Calculations on WPt5 (P-62m) with HSE12s yield a theoretical band gap Eg of 0.00 eV.